Computed values

compound; system; method; result
aqueous-phase [Hf(HO₂)₂(OH)₂(H₂O)₂]; "distorted pentagonal bipyramidal, singlet, ligand bound by 2 O and 1 OH, protonated at O and coordinated O; ligand, in any protonation state: peroxide"; ωB97M-V/SMD//B3LYP-D4 with no outer waters; "IAO-derived charge on the hafnium atom 1.69 e; IAO ligand charge q(HO₂), mean per ligand -0.50 e; average IAO charge per hydroxide ligand -0.50 e; mean q_IAO per H₂O ligand 0.16 e; partial charge on the most positive H atom from intrinsic atomic orbital analysis 0.438 e"
[HfF₂(H₂O)₆]2+ (solvent: water); triangular dodecahedral, 2S+1 = 1; ωB97M-V/SMD//B3LYP-D4 with no outer waters; "IAO-derived charge on the hafnium atom 1.85 e; mean IAO charge of the coordinated fluorine atoms -0.56 e; mean q_IAO per H₂O ligand 0.21 e; partial charge on the most positive H atom from intrinsic atomic orbital analysis 0.449 e"
aqueous [Hf(HPO4)(OH)2(H2O)3]; "pentagonal bipyramidal, singlet, ligand bound by 2 phosphoryl O, protonated at phosphoryl O; ligand, in any protonation state: phosphate"; ωB97M-V/SMD//B3LYP-D4 with no outer waters; "IAO-derived charge on the hafnium atom 1.71 e; partial charge of the coordinated HPO₄ group in the intrinsic atomic orbital basis -1.35 e; mean q_IAO per H₂O ligand 0.19 e; average IAO charge per hydroxide ligand -0.47 e; partial charge on the most positive H atom from intrinsic atomic orbital analysis 0.444 e"
[Hf(HPO₄)(H₂O)₆]2+ (solvent: water); "dodecahedral, singlet, ligand bound by 2 phosphoryl O, protonated at phosphoryl O; ligand, in any protonation state: phosphate"; ωB97M-V/SMD//B3LYP-D4 with no outer waters; "IAO-derived charge on the hafnium atom 1.80 e; partial charge of the coordinated HPO₄ group in the intrinsic atomic orbital basis -1.21 e; mean q_IAO per H₂O ligand 0.24 e; partial charge on the most positive H atom from intrinsic atomic orbital analysis 0.453 e"